Computed values

| crystal | symmetry | system | method | remark | strain energy [meV/atom] | uniaxial stress (+ tensile, − compressive) [GPa] |
|---|---|---|---|---|---|---|
| CoNiCu$_{2}$ | Imm2 | under uniaxial strain of +1.5% in the [001] direction | EAM (force field) | - | 1.425 | 2.572 |
| PtSn$_{4}$ | Ccce | uniaxial strain ∥ [001]: +3%, transverse dimensions constant | DFT (PBEsol) | doubtful: the k-mesh, or the interpolation on it, may be too coarse | 8.275 | 3.738 |